Calculated properties

- Sn₁₃Te₁₀S₃ (space group R3, rhombohedral), temperature: 300, bands: hse06, carriers: holes, doping: 19: perturbation theory (r²SCAN) electronic contribution to the dielectric constant as entered in AMSET 34.5
- KSrBiTeO₆ (space group P2₁, monoclinic), temperature: 300, bands: hse06, carriers: holes, doping: 19: perturbation theory (r²SCAN) electronic contribution to the dielectric constant as entered in AMSET 4.5
- ordered Mg₀.₇₅Zn₀.₂₅Sb (space group P2₁, monoclinic), temperature: 300, bands: hse06, carriers: electrons, doping: 19: perturbation theory (r²SCAN) electronic contribution to the dielectric constant as entered in AMSET 14.3
- SrCuP₃ (space group P2₁2₁2₁, orthorhombic), temperature: 600, bands: hse06, carriers: holes, doping: 19: perturbation theory (r²SCAN) electronic contribution to the dielectric constant as entered in AMSET 13.3
- GeO (space group P2₁2₁2₁, orthorhombic): perturbation theory (r²SCAN) electronic contribution to the dielectric constant as entered in AMSET 6.4
- Mg3N2 (space group Ia-3): perturbation theory (r²SCAN) electronic contribution to the dielectric constant as entered in AMSET 4.9
- KInSb4 (space group Pnma), temperature: 600, bands: hse06, carriers: electrons, doping: 19: perturbation theory (r²SCAN) electronic contribution to the dielectric constant as entered in AMSET 11.0
- InSbO4 (space group P21/c), temperature: 300, bands: hse06, carriers: electrons, doping: 19: perturbation theory (r²SCAN) electronic contribution to the dielectric constant as entered in AMSET 4.2
- LaHTe (space group P-6m2, hexagonal), temperature: 900, bands: hse06, carriers: electrons, doping: 19: perturbation theory (r²SCAN) electronic contribution to the dielectric constant as entered in AMSET 8.5
- CsIr5S8 (space group C2/m), temperature: 600, bands: hse06, carriers: holes, doping: 19: perturbation theory (r²SCAN) electronic contribution to the dielectric constant as entered in AMSET 13.0
- gamma′-V₂O₅, temperature: 900, bands: hse06, carriers: electrons, doping: 19: perturbation theory (r²SCAN) electronic contribution to the dielectric constant as entered in AMSET 5.3
- LiZrPdIn (space group F-43m, cubic), temperature: 600, bands: hse06, carriers: holes, doping: 19: perturbation theory (r²SCAN) electronic contribution to the dielectric constant as entered in AMSET 20.5